Computed values

crystal, symmetry, system, theory, remark, result, expt.
Sc2MgO4, I4/mmm, -, PBEsol, -, hole eff. mass (directional harmonic avg.) 1.055 m_e, -
Ni3Pd, C2/m, +2.4% strain applied along the [001] axis, MACE-MPA-0 (machine-learned potential), -, strain energy 2.939 meV atom⁻¹; uniaxial normal stress (compression negative) 3.353 GPa, -
WTaCN, P3m1, -, PET-OMAD-S (machine-learned potential), -, polycrystalline shear modulus in the Voigt-Reuss-Hill approximation 206.5 GPa; Young's modulus E in the Hill approximation 515.4 GPa; stiffness matrix element C11 553.7 GPa; stiffness matrix element C12 201.8 GPa; stiffness matrix element C13 211.7 GPa; stiffness matrix element C33 735.1 GPa, -
PtAgCuIn, Pmmm, -, WC, -, DOS within ~0.2 eV of EF 0.386 states/eV per atom; average electron speed at the Fermi level 7.528 10⁵ m/s, -
disilver tungstate, Fd-3m, -, PBEsol, -, hole eff. mass (directional harmonic avg.) 2.215 m_e; polycrystalline shear modulus in the Voigt-Reuss-Hill approximation 6.61 GPa; Young's modulus E in the Hill approximation 19.35 GPa; stiffness matrix element C11 91.46 GPa; stiffness matrix element C12 84.55 GPa, -
ordered Sn0.5Ge0.5S2, I-4, +2.4% strain applied along the [100] axis, PBE0@PBE, -, "theoretical direct gap Eg,dir 3.800 eV", -
SiSn, R-3m, -, PET-OMat-S (machine-learned potential), -, V/N 27.9 Å³/atom, -
NaFeAs, P4/nmm, +2% uniaxial strain along [001], PBE, doubtful, average lateral strain -0.338 %, -
CoSc3C4, Immm, -2% strain applied along the [100] axis, LDA, -, DOS within ~0.2 eV of EF 0.388 states/eV per atom; strain energy 3.611 meV atom⁻¹; uniaxial normal stress (compression negative) -5.420 GPa, -
Ag4TeO5, P-1, +2% isotropic strain within the (010) plane, PBEsol, -, strain energy 2.365 meV atom⁻¹; half-trace of the in-plane stress tensor (compression negative) 1.533 GPa, -
monoclinic HfO2, P21/c, -1% uniaxial strain along [010], HSE06@PBE, -, theoretical bandgap energy 5.85 eV, "unstrained HfO2 (monoclinic, P21/c): band gap = 5.7 eV"
trigermanium tetranitride, I-43d, -, PET-OMAD-S (machine-learned potential), -, V/N 11.3 Å³/atom, -
FeNi3B4, Pm, -, PET-OMat-S (machine-learned potential), without LO-TO splitting, ω_max(Γ) 769 1/cm, -
NaTl-type LiCd, Fd-3m, -, r²SCAN, -, V/N 18.5 Å³/atom, -
NbTaK2O6, P4/mmm, +2.4% strain applied along the [001] axis, PBE, without LO-TO splitting, ω_max(Γ) 699 1/cm, -
Cd4ZnSe5, I-4m2, "+1.6% uniaxial strain along [001], other dimensions held", r²SCAN, -, hole eff. mass (directional harmonic avg.) 0.236 m_e; strain energy 1.244 meV atom⁻¹; uniaxial normal stress (compression negative) 1.110 GPa, -
CuSbF2Cl2, P4mm, -, LDA, -, DOS within ~0.2 eV of EF 0.116 states/eV per atom, -
Ca3AsSb, Pm-3m, +2.4% strain applied along the [110] axis, PBEsol, -, D_calc 3.263 g/cm^3; average nearest-neighbor distance ⟨dNN⟩ 2.933 Å; shortest bond length from Sb to its first coordination sphere 3.787 Å; maximum first-shell bond length around antimony 3.927 Å; average lateral strain -0.646 %, -
Ir2CoSi6, P-3m1, -, PBE, -, DOS within ~0.2 eV of EF 0.318 states/eV per atom, -
ordered GeSe0.25Te0.75, C2/m, -, PBEsol, doubtful: the gap is so narrow that the bands may be inverted, effective mass of electrons 0.03 m_e, -
TiSnY2O6, R32, -, PBEsol, -, V/N 14.4 Å³/atom, -
1T-HfS2, P-3m1, +1.12% shear strain between [1-100] and [0001], LAK, -, theoretical bandgap energy 1.40 eV, unstrained HfS2 (P-3m1): band gap = 2.0 eV (indirect)
ordered Ga0.5Al0.5N, P3m1, "P3m1 ordering, 17% unlike pairs", PBE+D4, doubtful: it includes the strain energy of another functional's geometry, ΔEf -1.11 eV/atom, -
Co2MgO3, P3m1, at p = 16 GPa, PBEsol, -, a 3.120 Å; cell parameter along the c axis 7.174 Å; D_calc 5.220 g/cm^3; average nearest-neighbor distance ⟨dNN⟩ 1.861 Å; average distance from the Co site to its 4 nearest neighbors 1.871 Å, -